First-principles data

r²SCAN gives tetragonal calcium iron cobalt silicide CaFeCo8Si4 (I4/mcm, no. 140) a net magnetic moment μ of 0.84 μ_B/atom. a photovoltaic cell's simulation (drift-diffusion, with HSE06's gap and AMSET on r²SCAN's bands) predicts that orthorhombic mercury zinc sulfide HgZnS2 (Pna2_1, no. 33) (light: 638, lifetime: 1, gap: HSE06, bands: semilocal) has a monochromatic cell efficiency η at 638 nm of 52.4 %, an open-circuit voltage (V_OC) at a laser wavelength of 638 nm of 1.33 V, a zero-bias spectral responsivity (SR) at a laser wavelength of 638 nm of 475 mA/W and a FF under 638 nm laser irradiation of 83 %. r²SCAN gives an orthorhombic zinc gallium molybdenum nitride Zn2GaMoN4(100) slab (Pmn2_1, no. 31) an ionization potential of 5.59 eV. r²SCAN+U gives monoclinic Lu4FeSbO10 (Pm, no. 6) a shear modulus G of 87 GPa and a modulus of elasticity of 222 GPa. r²SCAN gives Ni2Pd3Cu (P-3m1) an E_compound − E_competing phases of 57 meV per atom and a Fermi-level density of states of 0.67 per eV per atom. r²SCAN predicts that HfTi3N (Pmn21) has a net magnetic moment μ of 0.00 μ_B/atom. In the lab, FeAl2 (P-1) shows a formation enthalpy of -81.46 kJ/mol (298 K). r²SCAN predicts that tetragonal Fe-Al compound FeAl2 (P4/mmm, no. 123) has a formation energy from the elements of -0.22 eV/atom. revTPSS predicts that cubic Nb-W-Mn compound Nb2WMn (Fm-3m, no. 225) has a cell volume per atom of 15.4 Å³/atom. r²SCAN predicts that hexagonal manganese indium carbide Mn2InC (P6_3/mmc, no. 194) has a max. atomic moment of 2.45 Bohr magnetons, a volume magnetization μ_0M of 0.00 T, a magnitude of the spin polarisation P at the Fermi energy of 0.00 % and an energy by which FM order is favored over the best competing order of -29 meV per magnetic atom. r²SCAN+rVV10 predicts that monoclinic titanyl fluoride (TiOF2) (P2_1/c, no. 14) has a cell volume per atom of 10.7 Å³/atom. r²SCAN gives monoclinic AlSi3N5 (P2_1, no. 4) a cell volume per atom of 10.6 Å³/atom. r²SCAN predicts that Ag2TaXeF11 (C2/c) has a computed band gap of 0.13 eV.